crystal, case, theory, lowest harmonic wavenumber [cm-1]
gaseous Mg(C5H5)2, "derived from a hypothetical crystal (space group P21/c, 2 formula units per primitive cell) with the packing of the Fe analogue", rev-vdW-DF2, 7